r2SCAN molecular dynamics predicts that one impact of a neutral 50 eV Ar atom on fluorine-terminated silicon (100) in the 2×1 reconstruction (one F at each end of every dimer) (normally incident, offset 0.1 Å from the centre of the widest interatomic gap at the top, straight-line path 1.89 Å from one Si 1.2 Å below the top and 0.15 Å from a second Si 2.5 Å below the top, T_s = 0 K, depth positive into the host from its highest atom, negative above) (remark: one trajectory, not a mean) has a kinetic energy of the target slab 26.2 fs into the simulation of 0.30 eV, a kinetic energy of the target slab 31.1 fs into the simulation of 4.09 eV, a kinetic energy of the target slab 32.3 fs into the simulation of 8.37 eV, a kinetic energy of the target slab 84.7 fs into the simulation of 31.06 eV, a kinetic energy of the target slab 209.9 fs into the simulation of 6.27 eV and a kinetic energy of the target slab 377.9 fs into the simulation of 4.19 eV.
r2SCAN molecular dynamics gives one impact of a neutral 15 eV Ar atom on chlorinated monoclinic HfO2(-111), with 2.3 terminal Cl and 6.9 bridging Cl per nm² (incident along the normal, aimed at a point 0.1 Å from the highest Hf atom, on a line that passes 0.10 Å from Hf at the top and 1.27 Å from O 1.5 Å below the top, slab at 0 K, depths below the host's highest atom, negative above it) (remark: one trajectory, not a mean) a kinetic energy of the target slab 161.4 fs into the simulation of 4.23 eV and a kinetic energy of the target slab 203.4 fs into the simulation of 3.44 eV.